formula	case	method	remark	result
amorphous In-Ga-Zn oxide (In:Ga:Zn = 4:2:3)	In atom (bonded to 5 O; to 6 O without the defect; 2.45 Å from the defect) at an O vacancy (charge +2; the missing O was bonded to 4 In; nearest metals In at 2.3 Å, In at 2.5 Å, In at 2.6 Å, Zn at 3.2 Å and In at 3.4 Å)	LAK on r²SCAN geometries	such values missed their lab check, which had only other elements; a learned potential made the glass	¹¹⁵In NMR quadrupolar coupling parameter C_Q 227 MHz
amorphous 4:1:1 indium-gallium-zinc oxide	In atom (bonded to 6 O; 3.43 Å from the defect) at interstitial H (charge -1; as H on metal; nearest metals In at 1.8 Å, In at 3.1 Å, In at 3.4 Å, In at 3.5 Å and In at 3.5 Å)	LAK on r²SCAN geometries	such values missed their lab check, which had only other elements; a learned potential made the glass; usually not the lowest form at this charge	¹¹⁵In NMR quadrupolar coupling parameter C_Q 191 MHz
glassy InGaZnO4	In atom (with a share of the trapped electrons; neighbours O at 2.14, 2.18 and 2.33 Å; nearest metal Zn at 2.70 Å; 1.86 Å from the defect) at an O vacancy holding one H (charge -1; as H on metal; the missing O was bonded to 1 In, 1 Ga and 1 Zn; nearest metals Zn at 1.7 Å, In at 1.9 Å, Ga at 2.3 Å, Ga at 2.6 Å and Ga at 3.1 Å)	r²SCAN	such values missed their lab check, which had only other elements; a learned potential made the glass; it may ionize in a larger cell; metals trap two of the electrons, and in HSE06 such forms are almost never as stable as charge +1	¹¹⁵In NMR quadrupolar coupling parameter C_Q -345 MHz; electric field gradient asymmetry parameter 0.72
amorphous In-Ga-Zn oxide (In:Ga:Zn = 3:1:1)	In atom (bonded to 6 O at 2.04 to 2.32 Å), defect-free, quenched sample 6	r²SCAN	such values missed their lab check, which had only other elements; a learned potential made the glass	¹¹⁵In NMR quadrupolar coupling parameter C_Q 278 MHz; electric field gradient asymmetry parameter 0.53
amorphous 1:4:1 indium-gallium-zinc oxide	In atom (bonded to 6 O at 2.10 to 2.32 Å), defect-free, quenched sample 4	r²SCAN	such values missed their lab check, which had only other elements; a learned potential made the glass	¹¹⁵In NMR quadrupolar coupling parameter C_Q 163 MHz; electric field gradient asymmetry parameter 0.43
a-In-Zn-O (cation ratio In:Zn = 2:1)	In atom (bonded to 6 O at 2.09 to 2.37 Å), defect-free, quenched sample 3	HSE06 on r²SCAN geometries	such values missed their lab check, which had only other elements; a learned potential made the glass	¹¹⁵In NMR quadrupolar coupling parameter C_Q -237 MHz
amorphous 2:3:1 indium-gallium-zinc oxide	In atom (bonded to 5 O and 1 H; to 6 O without the defect; 2.17 Å from the defect) at interstitial H (charge -1; as H on metal; nearest metals Zn at 1.7 Å, Ga at 2.0 Å, In at 2.2 Å, In at 2.3 Å and Zn at 2.9 Å)	r²SCAN	such values missed their lab check, which had only other elements; a learned potential made the glass; usually not the lowest form at this charge	¹¹⁵In NMR quadrupolar coupling parameter C_Q -276 MHz; electric field gradient asymmetry parameter 0.75
a-In-Ga-O (cation ratio In:Ga = 1:2)	In atom (bonded to 6 O; 2.45 Å from the defect) at an O vacancy holding two H (charge +2; as one H on metal and a hydroxyl; the missing O was bonded to 2 In and 1 Ga; nearest metals Ga at 1.9 Å, In at 2.7 Å, Ga at 3.0 Å, Ga at 3.2 Å and In at 3.4 Å)	HSE06 on r²SCAN geometries	such values missed their lab check, which had only other elements; a learned potential made the glass	¹¹⁵In NMR quadrupolar coupling parameter C_Q -136 MHz
a-In-Ga-O (cation ratio In:Ga = 2:1)	In atom (bonded to 7 O at 2.10 to 2.52 Å), defect-free, quenched sample 4	r²SCAN	such values missed their lab check, which had only other elements; a learned potential made the glass	¹¹⁵In NMR quadrupolar coupling parameter C_Q -239 MHz; electric field gradient asymmetry parameter 0.56
a-In-Zn-O (cation ratio In:Zn = 1:5)	In atom (bonded to 6 O at 2.16 to 2.31 Å), defect-free, quenched sample 3	HSE06 on r²SCAN geometries	such values missed their lab check, which had only other elements; a learned potential made the glass	¹¹⁵In NMR quadrupolar coupling parameter C_Q 178 MHz
glassy In2O3	In atom (bonded to 6 O at 2.07 to 2.34 Å), defect-free, quenched sample 6	r²SCAN	such values missed their lab check, which had only other elements; a learned potential made the glass	¹¹⁵In NMR quadrupolar coupling parameter C_Q 182 MHz; electric field gradient asymmetry parameter 0.57
amorphous 3:1:2 indium-gallium-zinc oxide	In atom (bonded to 6 O; to 5 O without the defect; 3.86 Å from the defect) at an O vacancy (charge +2; the missing O was bonded to 1 In, 2 Ga and 1 Zn; nearest metals Zn at 2.2 Å, Ga at 2.3 Å, Ga at 2.4 Å, In at 2.5 Å and Zn at 3.4 Å)	r²SCAN	such values missed their lab check, which had only other elements; a learned potential made the glass	¹¹⁵In NMR quadrupolar coupling parameter C_Q -206 MHz; electric field gradient asymmetry parameter 0.46